{"formula": "the reactant complex of the gas-phase ligand exchange Ir(CH2CHCHCH2)Cp + Al(CH3)3 → Ir(CH2CHCHCH2)(CH3) + Al(CH3)2Cp", "case": "singlet", "xc": "ωB97X-D3(BJ)", "scissile Ir–C bond distance [Å]": 2.20, "iridium-carbon bond order from Mayer analysis for the bond that the reaction breaks": 2.23, "scissile Al–C bond distance [Å]": 1.99, "aluminum-carbon bond order from Mayer analysis for the bond that the reaction breaks": 1.04, "Ir-C bond distance (bond that forms during the reaction) [Å]": 3.73, "MBO(Ir–C) for the bond formed during the reaction": 0.00}